First-principles data

PET-OMAD-S (machine-learned potential) gives monoclinic Hg$_2$Cd$_2$S$_2$TeSe (space group Cm) (ordered Cm structure) a bulk modulus of 51 GPa.

Measurements on Kr (solid, Fm-3m) at ambient pressure find an electron mass of 0.5 m_e (from Wannier series of methyl iodide impurity, impurity absorption spectra). HSEsol predicts that hexagonal Kr (space group P6$_3$/mmc) (external pressure of 2 GPa) has a mean electron effective mass of 0.41 m_e.

Experimentally, AuAl (phase not stated) has a formation enthalpy of -77.4 kJ/mol (assumed ordered). OFR2 predicts that AuAl (space group P21/m) has a formation energy of -0.41 eV/atom.

PBEsol gives tetragonal Cu$_5$WSi$_4$ (space group P4/mmm) a volume of 12.8 Å³/atom.

HSE12s predicts that monoclinic SnPtS$_2$Se$_2$ (space group Pm) has a calculated band gap of 1.06 eV.

HSE06 gives tetragonal Pb$_2$Hg$_3$SeTe$_4$ (space group I4mm) (remark: doubtful: it includes the strain energy of another functional's geometry) a formation energy of -0.19 eV/atom.

r2SCAN gives AgIn6Bi (space group P4/mmm) a volume of 25.8 Å³/atom.

vdW-DF2 gives Sn4Ge5Si5 (space group R3m) (+2% biaxial strain in the (0001) plane) an energy relative to the unstrained cell of 6.943 meV/atom and a mean in-plane stress, positive in tension of 1.972 GPa.

LC-ωPBE gives monoclinic PbF$_4$ (space group C2/c) a calculated smallest direct gap of 8.146 eV.

PBEsol gives hexagonal Hf$_6$NiAs$_2$ (space group P$\bar{6}$2m) (lattice fixed to that of Ti$_6$NiAs$_2$) a density of states within about 0.2 eV of the Fermi level of 0.624 states/eV per atom.

r2SCAN gives TiVO3 (space group Pm-3m) (remark: not the ground state) a density of states within about 0.2 eV of the Fermi level of 0.635 states/eV per atom, a spin polarisation near the Fermi level of 99.99 % and a largest spin moment on one atom of 2.753 μB.

HISS gives monoclinic Ca$_2$Ge$_4$Se$_3$S$_3$ (space group P2/m) a volume of 22.6 Å³/atom.